Computed values

Q: What does DFT-HSE06 give for the Li_{Zn}-Li_{Zn} complex in GaInO4Zn (P2/m, no. 10) (Ga and Zn ordered in rows, charge -1, spin 1/2, about Cs symmetry, nucleus: Li with 4 O at 1.95 to 2.01 Å, part of the defect, 2.01 Å from the atom with the most spin, mean of 2 alike)?
A: The smallest-magnitude principal component of the ⁷Li HFC tensor is 2.29 MHz, the intermediate-magnitude principal component of the ⁷Li HFC tensor is -5.41 MHz and the largest-magnitude principal value of the ⁷Li hyperfine tensor is -6.29 MHz.

Q: What does DFT-HSE06 give for the Fe_{Ga}-Li_{Ga} complex in monoclinic Ga2O3 (charge -1, spin 2, on the Ga site with 4 O at a mean 1.84 Å and the Ga site with 6 O at a mean 2.00 Å, about C1 symmetry, nucleus: Li with 4 O at 1.83 to 2.09 Å, part of the defect, 3.4 Å from the atom with the most spin)?
A: The smallest-magnitude principal component of the ⁷Li HFC tensor is -0.51 MHz, the intermediate-magnitude principal component of the ⁷Li HFC tensor is -0.53 MHz and the largest-magnitude principal value of the ⁷Li hyperfine tensor is 1.94 MHz.